Calculated properties

According to PBE, Cr9P5Sr (space group P6_3/mmc, no. 194) has a heat of formation of -0.4 eV/atom.
At the PBEsol level, InMo6S8 Chevrel phase (-2.25% biaxial strain in the (0001) plane, other dimensions held) (remark: doubtful) shows a density of electronic states g(E) within roughly 0.4 eV on either side of the Fermi level of 0.479 states/eV per atom.
According to PBE+D3(BJ), S3SnTeZr (space group P3m1, no. 156) (-1.5% biaxial strain in the (0001) plane, other dimensions held) has a density of electronic states g(E) within roughly 0.4 eV on either side of the Fermi level of 0.260 states/eV per atom, an elastic strain energy of 4.253 meV/atom and an average in-plane stress (tensile positive) of -1.806 GPa.
According to MACE-MPA-0 (machine-learned potential), Si5Sn (space group I-4m2, no. 119) (-1.2% uniaxial strain along [100]) has a V/N of 23 A^3/atom.